Simulation summary

compound	symmetry	method	remark	energy relative to the composition-weighted average of Sc3In2N5 and Sc3Ga2N5 in their C2/m forms [meV atom⁻¹]
ordered Sc0.6In0.2Ga0.2N	Cm, no. 8	LAK	doubtful: it includes the strain energy of another functional's geometry	11.38